Crystal & Functional & Remark & ΔVth [V] & Change in thickness on adding the layer [Å] & Energy relative to the crystalline oxide, normalised per cation [eV] \\
\hline
amorphous SiO₂/HfO₂ interface modified by an oxide layer of 75 at.% P and 25 at.% Mg on a cation basis & r2SCAN meta-GGA & a learned potential made the glass & -0.428 & 3.29 & -0.770 \\
amorphous SiO₂/HfO₂ interface modified by an oxide layer of 50 at.% B and 50 at.% Lu on a cation basis & r2SCAN meta-GGA & a learned potential made the glass & -0.141 & 2.31 & 0.162 \\
amorphous SiO₂/HfO₂ interface modified by an oxide layer of 75 at.% Ga and 25 at.% B on a cation basis & r2SCAN meta-GGA & a learned potential made the glass & 0.081 & 2.10 & 0.306 \\
amorphous SiO₂/HfO₂ interface modified by an oxide layer of 75 at.% Lu and 25 at.% Ba on a cation basis & r2SCAN meta-GGA & a learned potential made the glass & -0.548 & 2.62 & -0.322 \\
amorphous SiO₂/HfO₂ interface modified by an oxide layer of 50 at.% In and 50 at.% Lu on a cation basis & r2SCAN meta-GGA & a learned potential made the glass & -0.132 & 2.45 & 0.283 \\
amorphous SiO₂/HfO₂ interface modified by an oxide layer of 75 at.% P and 25 at.% Zr on a cation basis & r2SCAN meta-GGA & a learned potential made the glass & -0.471 & 3.62 & -0.534 \\
amorphous SiO₂/HfO₂ interface modified by an oxide layer of 75 at.% Nb and 25 at.% Ca on a cation basis & r2SCAN meta-GGA & a learned potential made the glass & -0.289 & 3.05 & -0.286 \\
amorphous SiO2/HfO2 with an oxide layer of 75% Zr and 25% Te & r2SCAN meta-GGA & a learned potential made the glass & -0.369 & 2.91 & 0.220 \\
amorphous SiO₂/HfO₂ interface modified by an oxide layer of 75 at.% Ba and 25 at.% Be on a cation basis & r2SCAN meta-GGA & a learned potential made the glass & -1.16 & 2.60 & -1.17 \\
amorphous SiO₂/HfO₂ interface modified by an oxide layer of 50 at.% Lu and 50 at.% Mo on a cation basis & r2SCAN meta-GGA & a learned potential made the glass & -0.122 & 3.49 & -0.100 \\
amorphous SiO₂/HfO₂ interface modified by an oxide layer of 75 at.% Lu and 25 at.% Y on a cation basis & r2SCAN meta-GGA & a learned potential made the glass & -0.186 & 2.49 & 0.111 \\
amorphous SiO₂/HfO₂ interface modified by an oxide layer of 75 at.% Ca and 25 at.% Tm on a cation basis & r2SCAN meta-GGA & a learned potential made the glass & -0.777 & 2.16 & -0.443 \\
amorphous SiO2/HfO2 with an oxide layer of 75% Ta and 25% Ce & r2SCAN meta-GGA & a learned potential made the glass & -0.377 & 3.25 & 0.268 \\
amorphous SiO2/HfO2 with an oxide layer of 50% Na and 50% Ti & r2SCAN meta-GGA & a learned potential made the glass & -0.970 & 1.99 & -0.705 \\
DyO_x-inserted amorphous SiO₂/HfO₂ & r2SCAN meta-GGA & a learned potential made the glass & -0.351 & 2.50 & -0.064 \\
amorphous SiO₂/HfO₂ interface modified by an oxide layer of 75 at.% Ti and 25 at.% Sr on a cation basis & r2SCAN meta-GGA & a learned potential made the glass & -0.443 & 2.46 & -0.286 \\
amorphous SiO₂/HfO₂ interface modified by an oxide layer of 50 at.% Sc and 50 at.% Ti on a cation basis & r2SCAN meta-GGA & a learned potential made the glass & -0.003 & 2.26 & 0.189 \\
amorphous SiO2/HfO2 with an oxide layer of 50% Ge and 50% Zr & r2SCAN meta-GGA & a learned potential made the glass & -0.046 & 2.70 & 0.390 \\
amorphous SiO₂/HfO₂ interface modified by an oxide layer of 50 at.% Tm and 50 at.% W on a cation basis & r2SCAN meta-GGA & a learned potential made the glass & -0.136 & 3.44 & 0.027 \\
amorphous SiO2/HfO2 with an oxide layer of 75% B and 25% Mg & r2SCAN meta-GGA & a learned potential made the glass & -0.362 & 1.99 & 0.088 \\
amorphous SiO₂/HfO₂ interface modified by an oxide layer of 75 at.% Sc and 25 at.% P on a cation basis & r2SCAN meta-GGA & a learned potential made the glass & -0.219 & 2.54 & -0.122 \\
RbO_x-inserted amorphous SiO₂/HfO₂ & r2SCAN meta-GGA & a learned potential made the glass & -2.17 & 2.87 & -1.72 \\